First-principles data

| Formula | Space group | Case | Theory | Remark | Result |
|---|---|---|---|---|---|
| a-HfO2, initially bare, after adding HCl at 5.0 nm⁻² | - | recoil ejection of HfCl3 from the surface, kick along the outward normal to the group HfCl3 as a whole with ligands that it shared with its neighbours, which has 3 Hf-O and 2 Cl-Hf bonds to the surface and whose Hf lies 2.27 Å below the highest atom, 1.19 nm² cell at 0 K, one trajectory after a recoil of 11.77 eV, the departing fragment being the kicked atoms with any ligands that hung on them, less any that have broken away | r2SCAN molecular dynamics | may be off, as the trajectory didn't conserve energy well; a learned potential made the glass | vertical rise of the escaping fragment at 231.97 fs 3.51 Å; vertical rise of the escaping fragment at 280.81 fs 4.01 Å; vertical rise of the escaping fragment at 336.7 fs 4.50 Å |
| bare (0001)-oriented ruthenium surface | - | intact adsorbed BuPO3H2, coverage 0.63 per nm² | r2SCAN on r2SCAN+rVV10 geometries | - | work function after adsorption 4.23 eV |
| monoclinic Ga2O3 | - | lead on the gallium site, charge 0, spin 1/2, on the Ga site with 6 O at a mean 2.00 Å, about Cs symmetry | r2SCAN on HSE06 geometries | this charge is never the stable one | integrated spin density summed over all Ga sites 0.03 electrons; integrated spin density summed over all O sites 0.69 electrons; integrated spin density summed over all Pb sites 0.28 electrons |
| bare, unpassivated (100) TiN | - | surface Ti atom (bonded to 5 N, and to N of the adsorbate; 0.1 Å below the adsorbate-free surface's top heavy atom) beside the adsorbed product of the step SiH2(NHtBu)2 → SiH2(NHtBu)* + NHtBu*, coverage 0.86 per nm² | r2SCAN ΔSCF on r2SCAN+rVV10 geometries | its lab check passed, but had no case like this; the program warned about the relaxation's electronic state; the product may have lower forms | Ti 2p3/2 CLS relative to the substrate component 0.00 eV; Ti 2p3/2 CLS in the initial-state approximation, relative to the substrate peak 0.09 eV; final-state contribution to the Ti 2p3/2 core-level shift relative to the substrate peak -0.09 eV |
| gaseous NbCl5(OMe2)⁺ | - | doublet, cation of: pentachloro(dimethyl ether)niobium | ωB97X-D3(BJ) | - | minimum center–ligand bond length r(Nb–Cl) 2.209 Å; maximum centre-to-ligand Nb–Cl distance 2.448 Å; Nb-O internuclear distance 2.227 Å; minimum bond angle θ(Cl–Nb–Cl) 62 degrees; ∠(Cl–Nb–Cl)_max 155 degrees; narrowest Cl–Nb–O angle 82 degrees |
| a free-standing (101) film of 8 cation layers cut from polar orthorhombic (Pca21) Hf0.5Zr0.5O2 | - | polar axis c, Hf and Zr in alternate planes, with 3 × (O added as a peroxide) on each face per 37 Å² cell | r2SCAN+rVV10 | not checked against measurements | average cation Bader charge in cation layer 1 (counted from the positive polar surface) 2.63 e; average cation Bader charge in cation layer 2 (counted from the positive polar surface) 2.64 e; average cation Bader charge in cation layer 3 (counted from the positive polar surface) 2.66 e; average cation Bader charge in cation layer 4 (counted from the positive polar surface) 2.67 e; average cation Bader charge in cation layer 5 (counted from the positive polar surface) 2.67 e; average cation Bader charge in cation layer 6 (counted from the positive polar surface) 2.69 e |
| CHCCH(O)CHCCH adsorbed on the Rh(100) surface | - | - | rev-vdW-DF2 | - | q_ads (Bader) -1.09 e; change in work function due to adsorption of one adsorbate per 1.16 nm² -0.63 eV; highest adsorbate normal-mode frequency (harmonic approximation) 3028 cm-1 |
| single Zr atom adsorbed on Re(0001) | - | - | transition-state theory on PBEsol with r2SCAN+rVV10's prefactor | the same calculation in r2SCAN+rVV10 missed its lab check on barriers | single-path hopping rate in the most favorable direction at 25 °C 3.6e+08 s⁻¹; single-path hopping rate in the most favorable direction at 100 °C 2e+09 s⁻¹; single-path hopping rate in the most favorable direction at 250 °C 1.5e+10 s⁻¹; single-path hopping rate in the most favorable direction at 400 °C 4.4e+10 s⁻¹ |
| hydroxylated α-cristobalite SiO2(101) (single silanols, 4.9 OH/nm²) | - | band of the rock of CH3 bonded to C (mixed with the skeletal bend at O bonded to two Al and C; skeletal bend at Al bonded to C and three O; the 5th highest in wavenumber of 5 such; 3 modes per cell) at the reacting site after the step O-SiMe3* + [AlMe2(OiPr)]2 → O-Al2Me3(OiPr)2* + SiMe4 (earlier: SiMe3(NMe2) binds at O-H and loses NMe2 as HNMe2), 1.6 nm² cell | PBEsol | not checked against measurements; the product may have lower forms; less sure, as it couples to atoms that were held | integrated IR absorption intensity per cell, polarised along the surface normal 29 km/mol |
| MoSi2 | I4/mmm, #139 | phosphorus trapped by the molybdenum vacancy, P next to 7 Si and 1 Mo | r2SCAN | - | nearest P–Si separation 2.26 Å; nearest P–Mo separation 2.66 Å; P–vacancy distance (vacancy on the nearest ideal Mo site) 0.74 Å |
| Y/Nb co-doped orthorhombic Pbcn HfO2 with 6.25% Y and 6.25% Nb on the cation sites | - | clamped to the polar phase's (001) plane at -2% biaxial strain, in its own lowest orientation, one quasi-random Hf28Y2Nb2O64 cell | HSE06 on r2SCAN+rVV10 geometries | not checked against measurements | relative energy (polar Pca2_1 film = 0) -47.4 meV per formula unit |
| hexagonal La2O3(0001) with no adsorbates | - | etch step F2(g) → F (on 2 La and 1 O) + F (on 3 La), with the surface's La-O formed (F2 breaking its F-F bond), 1.20 nm² cell | RPBE//r2SCAN+rVV10 | not checked against measurements | ΔE (separated reactants → product) -2.30 eV |
| Au | Fm-3m | interstitial C, under 1 bar each of CH4 and H2, if no compound forms | PBEsol on rescaled r2SCAN geometries | the same calculation in r2SCAN missed its lab check on heats of solution | log10 of the carbon solubility (atoms per host atom) at 100 °C -62.2; log10 of the carbon solubility (atoms per host atom) at 400 °C -32.0; log10 of the carbon solubility (atoms per host atom) at 800 °C -17.8 |
| loss of one H atom from adsorbed CH3CH2CH2 to the surface, forming CH3CHCH2* and H*, on Si-terminated Mo5Si3(110) | - | - | optB88-vdW//rev-vdW-DF2 | not checked against measurements | energy change of the surface reaction, each species adsorbed on its own -0.37 eV |
| La/Ta-codoped Hf0.5Zr0.5O2 in the antipolar Pbca phase, 6.25 cation% La and 6.25 cation% Ta | - | clamped to the polar phase's (001) plane at +2% biaxial strain, in its own lowest orientation, one quasi-random Hf14Zr14La2Ta2O64 cell | PBEsol | not checked against measurements | shortest axis of the pseudocubic unit cell 4.960 Å; length of the middle pseudocubic axis 5.173 Å; length of the longest pseudocubic cell edge 5.368 Å |
| 4H-SiC | P63mc | Tc on Si's site, 4H polytype, charge 0, spin 1/2, on the quasi-cubic site of Si, about C1 symmetry, nucleus: Si with 4 C at 1.87 to 1.89 Å, 3.1 Å from the atom with the most spin | PBEsol on HSE06 geometries | the isotropic part lacks core polarization | isotropic ²⁹Si hyperfine parameter A_iso -21.8 MHz; anisotropic part b of the silicon-29 hyperfine interaction (where A∥ = a + 2b) -2.25 MHz |
| RuSi | Pm-3m, #221 | Na_i migration | r2SCAN | not checked against measurements | activation energy for migration in three dimensions 3.23 eV; transition-state solution energy of Na, highest saddle, vs. elemental bulk Na 10.69 eV |
| the reactant complex of the gas-phase protolysis ScCl3 + HBr → ScBrCl2 + HCl | - | singlet | ωB97X-D3(BJ) | - | S − ΣS(free reactants) at 298 K, 1 bar -113.7 J/(mol K); Hirshfeld fragment charge (first reactant) -0.31 e |
| interstitial hydrogen in amorphous indium tungsten oxide (In:W = 5:1) | - | charge +1, as a hydroxyl whose O is bonded to In at 2.20 Å, In at 2.22 Å, In at 2.48 Å, with the next O 1.89 Å from H | r2SCAN | a learned potential made the glass; this method's wavenumbers just missed their lab check | harmonic O–H stretch wavenumber 3493 cm-1; R_O-H 0.979 Å; Q_B(H) 0.61 e |
| solid Ti(C5H4tBu)2Cl2 | - | molecular crystal, space group P212121, 4 formula units per primitive cell | r2SCAN-D4//rev-vdW-DF2 | the same calculation in rev-vdW-DF2 missed its lab check on differences between like compounds | static energy of sublimation ΔE_sub, phonons and molecular vibrations excluded 125.4 kJ mol⁻¹; molar enthalpy of sublimation at T = 298 K 120.3 kJ mol⁻¹; change in D4 dispersion energy on sublimation (static, gas minus crystal) 73.6 kJ mol⁻¹ |
| bare α-Al2O3(0001) | - | C atom (in C2H6ClSi; bonded to 3 H and Si; C-Si 1.88 Å) of reacted SiMe2Cl2 (split into C2H6ClSi (on O) and Cl (on Al)), coverage 0.73 per nm² | PBEsol ΔSCF on r2SCAN+rVV10 geometries | not checked against measurements; other products may be lower | core-level C 1s binding-energy shift (relative to C bonded to 3 H and Si in gaseous SiMe2Cl2) -1.00 eV |
| Al vacancy near the pseudomorphic Al0.5Ga0.5N/GaN(0001) interface | - | 3.5 Å into the Al0.5Ga0.5N from interface 2, the N face, (000-1), of GaN against Al0.5Ga0.5N, at a site bonded to 4 N | HSE06 | one site in one model; the defect moves or rebonds away from this site; not converged with the cell's size; this method missed its lab check | E_t − E_v (+3/0), GaN 0.70 eV; E_CBM(GaN) − ε(+3/0) 2.51 eV; E_t − E_v (+3/0), Al0.5Ga0.5N 1.11 eV; E_CBM(Al0.5Ga0.5N) − ε(+3/0) 3.04 eV |
| clean rutile SnO2 (110) surface | - | ordered monolayer of the sulfonic acid C4H10O3S (R-SO3H → RSO3* + H*, R = butyl, H* on a surface anion), 3.11 molecules per nm², 2 per cell | BEEF-vdW on rev-vdW-DF2 geometries | this kind of calculation missed its lab check; sensitive to the slab's thickness; such changes were mostly too negative | ΔΦ (vacuum level shift, no band bending) -1.40 eV |
| ZnTe | F-43m | Cd on Zn's site at the perfect screw dislocation, Burgers vector 1/2⟨110⟩, line along ⟨110⟩, lowest core structure found, one defect per 17.3 Å of line | HSE06 on r2SCAN geometries | the same calculation in r2SCAN missed its lab check in Si | defect–dislocation interaction energy, attraction counted as positive, Fermi energy 0.13 eV above the valence band edge 0.44 eV; defect–dislocation interaction energy, attraction counted as positive, Fermi energy 1.84 eV above the valence band edge 0.20 eV |
| baddeleyite (ZrO2) | - | osmium on the zirconium site, charge +2, spin 1, about C1 symmetry, nucleus: O with 1 Os at 2.02 Å and 3 Zr at 2.24 to 2.39 Å, 2.02 Å from the atom with the most spin | r2SCAN on HSE06 geometries | in a test radical the isotropic part was over 25% off the all-electron value | isotropic part of the ¹⁷O hyperfine tensor -7.86 MHz; anisotropic ¹⁷O hyperfine coupling constant b (A∥ = a + 2b) -4.67 MHz |
| an O vacancy near the interface of HfO2/SiO2 on Si(110) | - | 0.3 Å into the amorphous SiO2 from interface 2, the first interface of SiO2 with HfO2, at a site bonded to 1 Hf + 1 Si | TASK | one site in one model; a metastable level in HSE06; includes a wider rearrangement of the stack; the same calculation in HSE06 missed its lab check | Fermi energy relative to the Si VBM at which charge states +1 and 0 are equally stable 0.06 eV |
| a-InGaZnO4 obtained at a quenching rate of 3 K ps⁻¹ | - | Zn atom (bonded to 4 O; 3.90 Å from the defect) at an O vacancy (charge 0; the missing O was bonded to 2 In and 2 Zn; nearest metals In at 1.9 Å, In at 1.9 Å, Zn at 2.2 Å, Zn at 2.3 Å and Ga at 3.4 Å) | LAK on r2SCAN geometries | such values missed their lab check; a learned potential made the glass; the sign means little, as η is near 1 | QCC C_Q for Zn-67 15.2 MHz |
| gas-phase dissociative electron attachment e⁻ + Si(GeH3)(NMe2)3 → Si(NMe2)3 + GeH3⁻ | - | - | ωB97M-V//ωB97X-D3(BJ) | not checked against measurements | thermodynamic threshold (T = 0 K) 1.62 eV |
| IrAl | Pm-3m, #221 | cobalt on the iridium site | PBEsol on r2SCAN geometries | not checked against measurements; may not be converged with the cell's size | Co impurity formation energy, referenced to bulk Co and bulk Ir 0.49 eV |
| a-InZnO (In:Zn = 5:1) | - | O atom (bonded to 3 In and 1 Zn; 2.74 Å from the defect) at an O vacancy holding one H (charge +1; as H on metal; the missing O was bonded to 2 In and 1 Zn; nearest metals Zn at 1.9 Å, In at 2.2 Å, In at 2.6 Å, Zn at 2.7 Å and In at 3.3 Å) | r2SCAN | not checked against measurements; a learned potential made the glass; includes a lasting rearrangement of the glass; without the cell's charged background, about 0.2 eV higher per unit of positive charge; with the core hole its sign may differ | initial-state chemical shift of the O 1s binding energy from its mean in the defect-free film -0.07 eV; initial-state contribution to the O 1s binding energy shift, referenced to the same atom with no defect present -0.11 eV |
| diamond (C) | - | tungsten on a lattice site, charge +2, W relaxed off the site | r2SCAN | - | W off-centering distance d_off 0.53 Å |
| a single W adatom on bare AlN(10-10) | - | - | rev-vdW-DF2 | the same calculation in r2SCAN+rVV10 missed its lab check on barriers; assumes that the spin changes freely along the path | hopping diffusion barrier along the second easiest direction 2.501 eV |